Simulation summary

LiPbSb (F-43m)
functional: vdW-DF3-opt2
calculated band-gap energy: 0.00 eV

Al3RhRu3Ta (Amm2)
functional: HSE06
calculated band-gap energy: 0.00 eV

RePtTi2 (P4/mmm)
functional: HISS
calculated band-gap energy: 0.00 eV

Ta3Te4 (P63/m)
functional: HSE06
calculated band-gap energy: 0.00 eV

BaZn2AlSn (I4mm)
functional: vdW-DF-cx
calculated band-gap energy: 0.00 eV

Heusler SnPd2Sc, +2% [001] uniaxial strain
functional: SCAN+rVV10
calculated band-gap energy: 0.00 eV
experiment: unstrained SnPd2Sc (BiF3 type, Fm-3m): band gap 0 eV (a metal, no gap)

AuNbTiMn (P4mm)
functional: HSE06
calculated band-gap energy: 0.00 eV

Zn2CdRbCsO4 (Cm)
functional: AM05
calculated band-gap energy: 1.28 eV

TeCl3 (Cm), at 4 GPa
functional: r2SCAN+rVV10
calculated band-gap energy: 2.91 eV

WC-type tantalum(IV) carbide
functional: rSCAN
calculated band-gap energy: 0.00 eV

SrSe3 (P-421m)
functional: evGW0@r2SCAN
calculated band-gap energy: 2.43 eV

Pt5Au4 (I4/mmm)
functional: HSE06
calculated band-gap energy: 0.00 eV

Al4TiSnO10 (Amm2)
functional: BEEF-vdW
calculated band-gap energy: 3.26 eV

WAg2Te4 (I-42m)
functional: HSE06
calculated band-gap energy: 0.98 eV

AuCd-type IrMo, (001)-plane biaxial strain: -1%
functional: vdW-DF2
calculated band-gap energy: 0.00 eV
experiment: unstrained IrMo (Pmma): band gap 0 eV (a metal, no gap)

CuNiLaCa (Amm2)
functional: MS-B86bl
calculated band-gap energy: 0.00 eV

AuLi (I41/amd)
functional: HSE06
calculated band-gap energy: 0.00 eV

Ru2C (Pnnm)
functional: OFR2
calculated band-gap energy: 0.00 eV

Al2GaInP4 (Amm2)
functional: HSE06
calculated band-gap energy: 2.14 eV

AlGa3InSb5 (R3m), (0001)-plane biaxial strain: +2%
functional: HISS
calculated band-gap energy: 0.64 eV

Sn2Si7C (R3m), +1.5% equibiaxial strain in (0001), other strain components zero
functional: HSE06
calculated band-gap energy: 0.00 eV

SrBa4Te5 (R-3m), +1.2% [0001] uniaxial strain
functional: PBEsol
calculated band-gap energy: 1.45 eV

BiSrBS4 (C2/m)
functional: HSE06
calculated band-gap energy: 2.54 eV

Hg2ZnCdSTe3 (Amm2), (001)-plane biaxial strain: -1.6%
functional: PBEsol
calculated band-gap energy: 0.00 eV